r²SCAN gives an O atom (bonded to 1 In, 1 Ga and 1 Zn; 2.50 Å from the defect) at an O vacancy (charge 0; the missing O was bonded to 1 In and 2 Ga; nearest metals In at 1.6 Å, Ga at 1.6 Å, Ga at 2.5 Å, Ga at 3.3 Å and Ga at 3.6 Å) in reduced-density amorphous InGaZnO$_4$ (ρ = 4.75 g cm⁻³) (remark: not checked against measurements; a learned potential made the glass; includes a lasting rearrangement of the glass; with the core hole its sign may differ) an initial-state O 1s core-level shift (CLS) from the mean O binding energy in the defect-free film of -0.41 eV and an O 1s binding energy shift without final-state effects, relative to the same atom in the absence of the defect of -0.17 eV.